Calculated properties

With HSE06, we obtain for an O-vacancy–2H complex near the interface of a SiO2 overlayer on GaN(1-100) (0.7 Å into the amorphous SiO2 from interface 1) (remark: one site in one model; not checked against measurements) a binding energy (positive if bound) relative to 2 separate atoms of interstitial H 4.6 Å into the amorphous SiO2 (Fermi level at the CBM of GaN) of 1.61 eV.